Computed values

Q: What does LDA give for FeP in Pnma (fixed FeAs cell)?
A: The largest spin moment on one atom is 1.129 μB.
In experiments on unstrained FeP (Pnma), the ordered moment is 0.46 μB (for Fe, 4.2 K, Fe I site).

Task: estimate the PBE+U result for LiCa3VO6 in R-3c.
Answer: largest spin moment on one atom 0.000 μB

Q: What does GGA-PBE give for MnCr2CGe in I4/mcm?
A: The largest spin moment on one atom is 2.120 μB.

Q: What does r²SCAN give for CsCuVN2 in P-4m2 (fixed RbCuVN2 cell) (remark: doubtful)?
A: The largest spin moment on one atom is 1.040 μB.